Calculated properties

[r2SCAN] AlInP2 (space group P3m1): mh* (harmonic average over directions) = 0.337 m_0